First-principles data

formula & symmetry & system & method & result \\
\hline
Co-Pd compound CoPd & Pmmn, No. 59 & (100) face, 6.6 Å thick layer & r2SCAN & WF 4.38 eV \\
Ti-W-Al compound TiWAl$_6$ & P4/mmm, No. 123 & neutral C$_{\mathrm{i}}$, supercell size: 32 atoms & LDA & density of states within about 0.4 eV of the Fermi energy 0.343 states/eV per atom \\